Computed values

r2SCAN-L gives CoMnPt2 (I4/mmm) (remark: not the ground state) a computed VBM–CBM gap of 0.00 eV.